{"compound": "RuZrN2", "space_group": "R-3m", "system": "+2.4% shear strain between [0001] and [1-100]", "method": "PBEsol", "remark": "without LO-TO splitting", "highest zone-center phonon frequency [cm⁻¹]": 627}